First-principles data

Compound  Space group  Case  Theory  Remark  Result
LuAuGe  P63mc  -  PW91  doubtful  density of states within about 0.2 eV of the Fermi level 0.139 states/eV per atom
In6GaAlN8  Pm  -  GFN1-xTB (tight binding)  -  volume 16.1 Å³/atom
RbAu3O2  P-3m1  -  PBEsol  without LO-TO splitting  highest zone-center phonon 539 cm-1
ordered Ta0.5Nb0.5Al3  C2/m  -  r2SCAN  -  shortest distance from Ta to its first shell of neighbours 2.712 Å; longest distance from Ta to its first shell of neighbours 2.866 Å
ordered Cd0.25Zn0.75O  Pm  +3% biaxial strain in the (001) plane, other dimensions held  PBE  doubtful: the gap is so narrow that the bands may be inverted  hole mass (harmonic mean over directions) 0.193 m_e
ordered CdS0.2Se0.4Te0.4  R3m  -1.5% biaxial strain in the (0001) plane  Stillinger-Weber (force field)  -  energy relative to the unstrained cell 3.939 meV/atom; mean in-plane stress, positive in tension -1.438 GPa
AgCuCl2  P3m1  +2.4% biaxial strain in the (0001) plane  r2SCAN  -  electron effective mass 0.28 m_e
BaSrHgP2  P3m1  -  PET-OMAD-S (machine-learned potential)  -  formation energy -0.74 eV/atom
GeSi7  R3m  -1.5% biaxial strain in the (0001) plane  GFN1-xTB (tight binding)  -  volume 21.8 Å³/atom
La2SSe2  P-6m2  -1.5% biaxial strain in the (10-10) plane  PET-OMat-S+D3(BJ) (machine-learned potential)  -  energy relative to the unstrained cell 3.391 meV/atom; mean in-plane stress, positive in tension -1.082 GPa
alpha-LiAlO2  -  +1% biaxial strain in the (0001) plane  GLLB-SC  -  calculated band gap 9.84 eV
ZrNbO4  P4/mmm  -  MACE-MPA-0 (machine-learned potential)  -  volume 11.0 Å³/atom
SnO2  P3121  -  r2SCAN+D3(BJ)  doubtful: it includes the strain energy of another functional's geometry  energy relative to the P6222 structure -101.3 meV/atom
corundum-type In2O3  -  -  PBEsol  -  hole mass (harmonic mean over directions) 1.601 m_e
NbMoN2  P-6m2  at 15 GPa  PBEsol  -  lattice constant a 2.851 Å; lattice constant c 11.12 Å; density 9.200 g/cm³; mean distance to the nearest neighbour 2.147 Å; shortest distance from N to its first shell of neighbours 2.130 Å; longest distance from N to its first shell of neighbours 2.180 Å
ordered CuIn0.5Al0.5O2  P-3m1  -  PBE+D3  -  volume 12.0 Å³/atom